1. rhombohedral VCoNiSi3 (R3m, #160): r2SCAN formation enthalpy -0.45 eV atom⁻¹
2. fcc Co: HSEsol calculated band gap 0.00 eV [expt.: band gap = 0 eV (A1, metallic, no gap)]
3. monoclinic SrY2S4 (P2/m, #10): r2SCAN hole effective mass (harmonic mean over directions) 0.872 m0
4. Sc2B (Fd-3m): PET-MAD-S 1.6 (machine-learned potential) average volume per atom 20.2 A^3/atom
5. monoclinic NaLiLaBiSe4 (Pm, #6), 2/2 SL: PET-OMat-S (machine-learned potential) B_0 32 GPa
6. orthorhombic SrCaPd4Al2 (Pmm2, #25), 1/1 SL: MACE-MPA-0 (machine-learned potential) formation enthalpy -0.76 eV atom⁻¹
7. tetragonal Th2CuAgAs2O2 (P-4m2, #115): PBEsol calculated band gap 0.00 eV
8. YbPdPtPb (P4/mmm), 1 + 1 superlattice: r2SCAN spectral reflectance at 589 nm 63.96 %, refractive index at a wavelength of 589 nm 2.409, extinction coefficient κ (λ = 589 nm) 3.888, refractive index at a wavelength of 193 nm 1.233, extinction coefficient κ (λ = 193 nm) 1.781
9. monoclinic PbSeS (P2/m, #10), 1/1 SL: r²SCANh median energy of optical transitions 4.408 eV
10. orthorhombic Rb2Pt3Se4 (Fmmm, #69): GW (G0W0@PBE) calculated band gap 1.85 eV
11. trigonal AgPtB (P-3m1, #164), 4/4 SL: PET-OMat-S (machine-learned potential) Hill-averaged shear modulus G_H 28.21 GPa, VRH-averaged elastic modulus E 79.58 GPa, Poisson's ratio (Hill) 0.411, polycrystalline longitudinal elastic wave velocity v_l 3.823 km s⁻¹, transverse wave speed c_T in a polycrystalline solid 1.488 km s⁻¹, Debye characteristic temperature from elastic data 210.2 K
12. tetragonal Fe2Pt3Ni (P4/mmm, #123): r2SCAN formation enthalpy -0.27 eV atom⁻¹
13. CsCl-type RhIn (Pm-3m): LDA formation enthalpy -0.44 eV atom⁻¹
14. tetragonal W2RuAg (P4/mmm, #123): r2SCAN cell parameter a 3.887 Å, c lattice constant 4.058 Å, density 15.62 g/cm^3, avg. NN distance r_NN 2.748 Å, mean bond length at the Ru site for 12-fold coordination 2.789 Å
15. Y3ZrIr4 (P4/mmm): PET-OMAD-S (machine-learned potential) B_0 145 GPa
16. SiP, 2D slab, bilayer, 180° twist, P on top of Si: r²SCAN+D3(BJ) EA 4.57 eV